Q: What does DFT-PBEsol give for C_F (2-fold site) in tetragonal CaAg5F8 (space group I-4) (1 in 16)?
A: The average nearest-neighbor distance at the doped site is 1.967 Å and the lattice volume change on a per-atom basis is -1.154 %.

Task: estimate the MS1 result for the (010) surface of orthorhombic Mg2ZnO3 (space group Ama2) (7.9 Å film) (remark: doubtful: it includes the strain energy of another functional's geometry).
Answer: E_surf 0.84 J m-2

Q: What does DFT (LDA) give for the (11-20) surface of rhombohedral CaHgO2 (space group R-3m) (7.1 Å film)?
A: The E_surf is 0.89 J m-2.

Task: estimate the DFT-HSE06 result for Cd_Al in monoclinic AlTiNbO6 (space group Cc) (1 in 4).
Answer: unit-cell edge length a 12.28 Å, cell length b 7.815 Å, unit-cell parameter c 5.452 Å, average nearest-neighbor distance at the 4-coordinate dopant site 2.197 Å and lattice volume change on a per-atom basis 2.157 %

Task: estimate the DFT-r2SCAN result for the (001) surface of cubic CrAsSe (space group P2_13) (6.0 Å film).
Answer: net magnetization 1.00 Bohr magnetons per atom

Q: What does DFT-r2SCAN give for the (110) surface of orthorhombic MoPt2 (space group Immm) (11.3 Å film)?
A: The work function φ is 5.29 eV.

Task: estimate the DFT-PBEsol result for the (110) surface of Zr4Ag (space group I4/m) (15.1 Å film).
Answer: work function φ 3.45 eV

Task: estimate the GAM result for Si substituting for As in Ni5GaAs (space group P4/mmm) (1 in 4).
Answer: electronic density of states near the Fermi level (within about 0.4 eV) 0.584 states/eV per atom

Q: What does DFT-r2SCAN give for Ag_Mg in rhombohedral MgLa2GeO6 (space group R-3) (1 in 4)?
A: The computed widest band gap in the vicinity of the Fermi level is 3.584 eV and the computed energy gap between occupied and unoccupied states is 0.000 eV.

Task: estimate the DFT-PBEsol result for tetragonal Nb2TaVGe4Sb4 (space group I4mm).
Answer: volume 18.3 Å3/atom

Task: estimate the DFT-PBEsol result for triclinic SbAs3N4O4 (space group P1).
Answer: longitudinal sound velocity vl (polycrystalline) 3.861 km/s, polycrystalline transverse sound velocity 2.216 km/s and elastic Debye temperature θD 289.2 K

Task: estimate the r²SCAN+rVV10 result for the (010) surface of orthorhombic V3C2 (space group Cmcm) (9.3 Å film).
Answer: work function φ 4.78 eV

Task: estimate the OFR2 result for the (0001) surface of hexagonal CdO (space group P6_3/mmc) (9.5 Å film) (remark: doubtful: it includes the strain energy of another functional's geometry).
Answer: E_surf 0.62 J m-2
Experiment gives CdO (Fm-3m) a mean surface energy of 0.5 J/m² (rough surface enthalpy from heat of dissolution of powder, heat of solution calorimetry).

Task: estimate the DFT-HSE06 result for the (010) surface of orthorhombic V2TiMoO8 (space group Immm) (9.8 Å film) (remark: doubtful: it includes the strain energy of another functional's geometry).
Answer: E_surf 0.57 J m-2

Q: What does DFT (LDA) give for the (110) surface of Li2BrI (space group I-42d) (10.7 Å film)?
A: The electron affinity (EA) is 2.52 eV.

Task: estimate the optB88-vdW result for the (100) surface of orthorhombic Ti3TaW4 (space group Cmm2) (7.9 Å film).
Answer: work function φ 3.89 eV